Simulation summary

With r²SCAN+rVV10, we obtain for the reaction Si3H8(g) → Si3H7* + H* (dissociative adsorption) at two bonded surface atoms (bare Si and bare Si) on otherwise hydrogen-covered (110) surface of silicon (computational cell spanning 1.25 nm^2) a change in the cell's outward dipole (at the transition state, from the surface before the step) of 0.18 e Å, a Hirshfeld charge of the reacting H atom (at the transition state) of -0.04 e and a change in the cell's outward dipole (with the products adsorbed, from the surface before the step) of 0.01 e Å.
With HSE06 on r²SCAN geometries, we obtain for an In atom (bonded to 4 O and 1 H; to 5 O without the defect; 1.89 Å from the defect) at an O vacancy holding two H (charge +2; as one H on metal and a hydroxyl; the missing O was bonded to 2 In and 2 Zn; nearest metals Zn at 1.9 Å, In at 2.0 Å, In at 2.3 Å, Zn at 3.0 Å and Zn at 3.5 Å) in amorphous In-Zn-O with In:Zn = 1:2 (remark: such values missed their lab check, which had only other elements; a learned potential made the glass) a quadrupole coupling C_Q of ¹¹⁵In of -226 MHz.
Calculations on an isolated neutral P–Ni atom pair (lowest electronic state found, relative to the separated-atom limit) with scalar-relativistic PBE0 (remark: not checked against measurements) yield an interaction energy (0.5 Å apart) of 811.2 eV, an interaction energy (0.6 Å apart) of 468.8 eV, an interaction energy (0.7 Å apart) of 270.1 eV, an interaction energy (0.8 Å apart) of 152.2 eV, an interaction energy (0.9 Å apart) of 87.74 eV and an interaction energy (1 Å apart) of 52.03 eV.
Calculations on an O atom (bonded to 2 In and 1 Ga at 1.86 to 2.29 Å) in amorphous phase of In-Ga-Zn-O with 2:3:1 cation stoichiometry (defect-free, melt-quenched sample 1) with HSE06 on r²SCAN geometries (remark: such values missed their lab check; a learned potential made the glass) yield a quadrupole coupling C_Q of ¹⁷O of 5.14 MHz.
With scalar-relativistic r²SCAN, we obtain for an isolated neutral C–I atom pair (lowest electronic state found, classical scattering, repulsive part of the potential, C projectile on a stationary I target, lab-frame energy) (remark: not checked against measurements) a nuclear stopping cross section (at 109 eV) of 53.3 eV Å², a nuclear stopping cross section (at 328 eV) of 89.1 eV Å², a nuclear stopping cross section (at 1095 eV) of 139 eV Å² and a nuclear stopping cross section (at 3284 eV) of 179 eV Å².
With PBEsol on HSE06 geometries, we obtain for an O vacancy (charge +2; 3.6 Å into the amorphous Al2O3 from the interface at the Ga face (0001) of GaN; nearest its centre are O at 2.1 Å, Al at 2.1 Å and Al at 2.1 Å) in a stack of Al2O3 on GaN(0001) (remark: atoms' shifts narrowly missed their lab check; one small model of the interface; the glass has partly ordered; includes a wider rearrangement of the stack) an initial-state O 1s binding-energy shift caused by the defect (one atom 3.0 Å from the defect's centre) of 0.69 eV, an initial-state O 1s binding-energy shift caused by the defect (one atom 3.3 Å from the defect's centre, the lower in value of 2 sorts there) of 0.27 eV, an initial-state O 1s binding-energy shift caused by the defect (one atom 3.3 Å from the defect's centre, the higher in value of 2 sorts there) of 0.78 eV, an initial-state O 1s binding-energy shift caused by the defect (one atom 3.4 Å from the defect's centre) of 0.38 eV and an initial-state Al 2p binding-energy shift caused by the defect (one atom 3.5 Å from the defect's centre) of 0.26 eV.
Calculations on the reaction Al(iPr-amd)(CH3)2* → Al(CH3)2* + iPr-amd* on Cu(111) (iPr-amd: N,N'-diisopropylacetamidinate) with optB88-vdW//rev-vdW-DF2 (remark: this method puts whole depositions too far uphill) yield a reaction energy (each species adsorbed separately) of 0.86 eV.
Calculations on an extra Sc atom in amorphous Al2O3 (mean over cells' lowest sites) with DD-PBE0 on r²SCAN geometries (remark: not checked against measurements; a learned potential made the glass; charge or spin leaves the guest in some cells) yield a transition level above valence band (+3/+1) of 5.24 eV.
Calculations on an O atom (neighbours Zn at 1.83 Å (which has 3 O), Zn at 2.00 Å (4 O), Zn at 2.01 Å (4 O), Zn at 2.18 Å (4 O); 2.49 Å from the defect) at an O vacancy (charge +1; the missing O was bonded to 4 Zn; nearest metals Zn at 2.0 Å, Zn at 2.0 Å, Zn at 2.1 Å, Zn at 2.2 Å and Zn at 2.8 Å) in amorphous Ga-Zn-O with Ga:Zn = 1:5 with HSE06 on r²SCAN geometries (remark: a learned potential made the glass; it may ionize in a larger cell; this form is never the stable one in HSE06) yield a net s spin on the atom (in its PAW sphere) of 0.006 electrons and a net p spin on the atom (in its PAW sphere) of 0.026 electrons.
With PBE0-D3(BJ), we obtain for gaseous Pd(MeCp)(allyl) a shortest Pd-C distance (centre to ligand) of 2.066 Å, a longest Pd-C distance (centre to ligand) of 2.407 Å, an intrinsic atomic orbital charge on the central Pd of 0.71 e and a Bader charge on the central Pd of 0.36 e.
With unimolecular rate theory on ωB97M(2)//PBE0-D3(BJ), we obtain for gaseous Al(CH3CH(CH2)CH3)2(Me-amd) (10 Pa in 100 Pa of N2, Me-amd: N,N'-dimethylacetamidinate) (remark: the same calculation in ωB97M-V missed its lab check on main-group rates; faster routes may be missing) a log10 of the total one-step unimolecular decomposition rate in s⁻¹ (100 °C) of -19.1, a log10 of the total one-step unimolecular decomposition rate in s⁻¹ (200 °C) of -12.3, a log10 of the total one-step unimolecular decomposition rate in s⁻¹ (300 °C) of -7.8, a log10 of the total one-step unimolecular decomposition rate in s⁻¹ (400 °C) of -4.5 and a temperature at which the total one-step unimolecular decomposition rate reaches 0.01 s⁻¹ of 490 °C.
Calculations on the etch step *RuO3 + *Cl → RuO3Cl(g) (the Ru is an adatom, and takes Cl from the terrace) on Ru(0001) with 4.0×10¹⁴ cm⁻² Cl adsorbed on the terrace (in-plane supercell area: 1.01 nm2) with rev-vdW-DF2//r²SCAN+rVV10 (remark: not checked against measurements; a structure isn't fully relaxed) yield a reaction energy (to the adsorbed product in its lowest form found) of 0.59 eV.
With HSE06-D3(BJ)//r²SCAN+rVV10, we obtain for the reaction C3H8(g) → CH(CH3)2* + H* (dissociative adsorption; CH(CH3)2 goes to the Si atom and H to the C atom) at an atom of a step's edge and a top atom bonded to it (bare Si and bare C) on stepped 4H-SiC(000-1) surface with bilayer steps, H-terminated except at the reaction site (2.62 nm² simulation cell) (remark: r2SCAN+rVV10 missed its lab check on barriers) an activation barrier (from the adsorbed state) of 1.55 eV, a transition-state energy (relative to the separated reactants) of 1.09 eV, a reverse barrier of 3.47 eV and an overall barrier (largest rise from any state to a later one) of 1.55 eV.
Calculations on a Cl atom (in Cl3Hf; bonded to Hf) of the adsorbed product of the step HfCl4 → HfCl3* + Cl* on clean hexagonal La2O3(0001) (0.83 nm⁻² coverage) with r²SCAN ΔSCF on r²SCAN+rVV10 geometries (remark: not checked against measurements; the product may have lower forms; a little less sure, as it converged slowly) yield a core-level Cl 2p3/2 binding-energy shift (relative to Cl bonded to Hf in gaseous HfCl4) of -3.41 eV and a final-state (screening) part of the Cl 2p3/2 shift (relative to Cl bonded to Hf in gaseous HfCl4) of -0.91 eV.
With PBEsol ΔSCF on HSE06 geometries, we obtain for an Al atom (bonded to 4 O at 1.77 to 1.89 Å; 1.3 Å from the defect's centre; 2.1 Å into the amorphous Al2O3 from the interface) at an O vacancy with added 2 H (charge +2; 1.4 Å into the amorphous Al2O3 from the interface) in a stack of a-Al2O3/a-InGaZn4O7 stack (remark: atoms' shifts narrowly missed their lab check; one small model of the interface; includes a wider rearrangement of the stack; the frozen core made Al's shifts 12% off in test molecules) a core-level Al 2p binding-energy shift (relative to the same atom without the defect) of 1.02 eV, an initial-state part of the Al 2p shift (relative to the same atom without the defect) of 1.03 eV and a final-state (screening) part of the Al 2p shift (relative to the same atom without the defect) of -0.01 eV.
With scalar-relativistic r²SCAN, we obtain for an isolated pair of neutral Te and Pb atoms (lowest electronic state found) an energy of the next electron configuration found above the lowest (0.45 Å apart) of 0.01 eV, an energy of the next electron configuration found above the lowest (0.5 Å apart) of 0.05 eV, an energy of the next electron configuration found above the lowest (0.6 Å apart) of 0.20 eV, an energy of the next electron configuration found above the lowest (0.8 Å apart) of 0.30 eV and an energy of the next electron configuration found above the lowest (0.9 Å apart) of 0.36 eV.
Calculations on HCl on I-precovered Rh(111) (6.0 I/nm²) (periodic surface cell of 1.01 square nanometres) with r²SCAN+rVV10//rev-vdW-DF2 (remark: the same calculation in rev-vdW-DF2 missed its lab check on clean surfaces; the slab's lower magnetic state isn't used) yield an adsorption energy (negative if bound) of -0.45 eV.
Calculations on the oxidative addition Co(CO)3(g) + SiH2Cl2(g) → CoH(SiHCl2)(CO)3(g) with collision-limit rate theory on ωB97M-V//ωB97X-D3(BJ) (remark: this method missed its lab check on rates; no saddle was found, and the real rate may be far lower; may be far slower at low pressure; a second search found a slower path, over a saddle; the bond is only partly broken in the product) yield a log10 of an upper bound on the reaction probability per collision (300 °C, high-pressure limit) of -0.1 and a log10 of an upper bound on the reaction probability per collision (400 °C, high-pressure limit) of -0.4.
Calculations on the gas-phase reaction BiH2Me → BiH + CH4 with PBE0-D3(BJ) yield a magnitude of the transition state's imaginary frequency of 1260 cm-1, a Bi-H distance in the transition state (breaking bond) of 1.827 Å, a Bi-C distance in the transition state (breaking bond) of 2.501 Å and a C-H distance in the transition state (forming bond) of 1.544 Å.
With DD-PBE0 on HSE06 geometries, we obtain for Ga_{N} in gallium mononitride (charge +1, spin 3/2, about C3v symmetry, nucleus: Ga with 4 N at 1.92 to 1.95 Å, 4.99 Å from the atom with the most spin, mean of 6 alike) (remark: the isotropic part lacks core polarization) an isotropic ⁶⁹Ga hyperfine coupling a of 11.1 MHz and an axial ⁶⁹Ga hyperfine coupling b (A∥ = a + 2b) of 1.25 MHz.
Calculations on the reaction O-H* + Ru(tmm)(CO)3 → O-Ru(CO)3(tmm·H)* (Ru(tmm)(CO)3 = tricarbonyl(trimethylenemethane)ruthenium) at a full inhibitor layer of bis(dimethylamino)dimethylsilane (bound by SiMe2(NMe2)2 + H* → SiC4H12N* + C2H7N; 2.3 per nm²) on monoclinic ZrO2(-111), hydroxylated (4.5 bridging OH per nm²) (1.33 nm² periodic slab model) with ωB97M-V//r²SCAN+rVV10 (remark: not checked against measurements; from a constrained structure, not a true saddle; other bonds change too; the reference layer relaxed to a lower form) yield a transition-state energy (relative to the separated reactants) of 4.20 eV, an activation barrier (from the adsorbed state) of 4.63 eV and a shift of the transition-state energy by the inhibitor (inhibited less uninhibited surface, each at its best site) of 3.76 eV.
With r²SCAN+rVV10, we obtain for perovskite-phase BaTiO3 with Si occupying 1 of the Ti sites in 8 formula units (stress-free, space group Cm) (remark: not checked against measurements; functionals give different space groups) a mean bond length of Ba of 2.820 Å, a shortest bond of Ba of 2.721 Å, an effective coordination number of Ba of 11.8, a largest displacement of Ba from its ideal site of 0.16 Å, a mean bond length of Ti of 1.942 Å and a shortest bond of Ti of 1.784 Å.
Calculations on CH3CH* dissociation to CH3* + CH* on Al3Ta(110)-Al with rev-vdW-DF2 (remark: this method missed its lab check) yield an activation barrier from the adsorbed reactant of 1.43 eV.
With DFT (r2SCAN), we obtain for Co_Ni substitution at the Σ3 (112)[1-10] STGB in CsCl-type NiAl (4.98 at/nm² of solute) (remark: the solute's site lies off the boundary plane; the functionals differ on the solute's moment) a magnetic moment of the Co solute of 1.08 μB.
Calculations on In_{Ga} in gallium monophosphide (zero net charge) with HSE06 (partly with r²SCAN force constants) + T-matrix and Boltzmann transport (remark: the same calculation in r2SCAN missed its lab check) yield a lattice thermal conductivity at 300 K (1e17 defects/cm³) of 114 W/(m K), a lattice thermal conductivity at 300 K (1e18 defects/cm³) of 111 W/(m K), a lattice thermal conductivity at 300 K (1e19 defects/cm³) of 92.1 W/(m K), a lattice thermal conductivity at 300 K (1e20 defects/cm³) of 54.7 W/(m K) and a lattice thermal conductivity at 300 K (1e21 defects/cm³) of 26.0 W/(m K).
With PBEsol on rescaled r²SCAN geometries, we obtain for an excess hydrogen atom in a-Ta50N32O18 (in one cell, at the highest saddle of the easiest endless path, with nearby atoms Ta 1.75, Ta 1.77, N 1.89 Å away, without zero-point energy) (remark: not checked against measurements; for H in metallic glasses such barriers are mostly above the measured ones; a learned potential made the glass) an activation energy of permeation (per atom, from H2 gas) of 0.39 eV and an activation energy of diffusion of 1.07 eV.
Calculations on *MoO(CH3)Cl2 → *MoO(CH3)Cl + *Cl over Mo(110) with harmonic transition-state theory on optB88-vdW//rev-vdW-DF2 (remark: the same calculation in rev-vdW-DF2 missed its lab check on barriers; a bond is so stretched that an adsorbate may be little more than its pieces) yield a log10 of the forward rate constant in s⁻¹ (200 °C) of 11.3, a log10 of the forward rate constant in s⁻¹ (300 °C) of 11.5 and a log10 of the forward rate constant in s⁻¹ (400 °C) of 11.6.
Calculations on CHCHCHCHC* → CHCHCH* + CHC* on Al/Ir-terminated IrAl(110) with rev-vdW-DF2 (remark: not checked against measurements) yield a reaction energy (each species adsorbed separately) of -0.07 eV.
With B2GP-PLYP-D3(BJ)//ωB97X-D3(BJ), we obtain for GaH2⁻ formation by electron attachment to gas-phase GaH3 with loss of a neutral hydrogen atom (remark: not checked against measurements) a thermochemical threshold energy at 0 K of 2.28 eV.
Calculations on SiI3 on Si-terminated TaSi2(10-12) with rev-vdW-DF2 (remark: some starts fell apart, so it may be short-lived) yield a net Bader charge on the adsorbate of -0.45 e, a work function change on adsorption (one adsorbate per 1.53 nm²) of 0.07 eV and a highest harmonic wavenumber of the adsorbate of 353 cm-1.
Calculations on the reaction O-H* + Zr(NMe2)4 → O-Zr(NMe2)3* + HNMe2 (Zr(NMe2)4 = tetrakis(dimethylamido)zirconium) on non-crystalline HfO2 with 6.7 surface OH groups per square nanometer (10 Pa gas pressure, 1.19 nm² cell) with transition-state theory on ωB97M-V//r²SCAN+rVV10 (remark: r2SCAN+rVV10 missed its lab check on sticking probabilities; an upper limit; no saddle was found; one patch of a glass that a learned potential made; with estimated vibrations) yield a log10 of the reaction probability per collision (250 °C) of 0.0.
With RPBE//rev-vdW-DF2, we obtain for SiF3CH3 adsorbed on Si-terminated tetragonal MoSi2(112) (remark: the same calculation in rev-vdW-DF2 missed its lab check) an adsorption energy (negative if bound) of 0.11 eV and a formation energy (against CH4(g), SiH4(g), HF(g) and H2(g)) of -3.27 eV.